- tetragonal InTe in I4/mcm: r²SCAN D_calc 6.04 g/cc, decomposition energy ΔE_d (compound minus competing phases) 93 meV per atom, E_coh 2.72 eV atom⁻¹ [expt.: density 6.29 g/cm³ (298 K)]
- V2RuO6 in P4_2/mnm: r²SCAN decomposition energy ΔE_d (compound minus competing phases) 14 meV per atom
- CeRh in Cmcm: GGA-PBE V/N 22.0 Å³/atom
- Mn2CuPN4 in I-42m: r²SCAN largest atomic magnetic moment 3.46 Bohr magnetons, magnetisation μ_0M 1.08 T, magnitude of the spin polarization at the Fermi level 100 %, energetic preference for ferromagnetism over the lowest-lying alternative ordering 21 meV per magnetic atom